First-principles data

[transition-state theory on rev-vdW-DF2//r2SCAN+rVV10] Ru (0001), bare, H2 adsorbed on a full inhibitor layer of 3-hexyne (bound by hexyne → C6H9* + ½ H2; 3.2 per nm²), 1.57 nm² supercell, gas pressure 10 Pa (remark: r2SCAN+rVV10 missed its lab check on layers' densities and losses): log10 of the equilibrium fractional coverage by the intact molecule at 250 °C, ignoring reactions = -6.8
[transition-state theory on r2SCAN+rVV10] bare W(110), tricarbonyl(cycloheptatriene)molybdenum adsorbed on a full inhibitor layer of aniline (bound by aniline → C6H6N* + ½ H2; 2.0 per nm²), 1.48 nm² cell, gas at 10 Pa (remark: not checked against measurements; with estimated vibrations): log10 of the equilibrium fractional coverage by the intact molecule at 250 °C, ignoring reactions = -3.5